CSi (space group P3m1) was studied in AM05 (remark: doubtful: it includes the strain energy of another functional's geometry), where its energy per atom referenced to the P63mc structure equals 0.98 meV atom⁻¹.

Within WC, 15R-SZn (space group R3m) is found to have an energy per atom referenced to the P63mc structure of 0.36 meV atom⁻¹.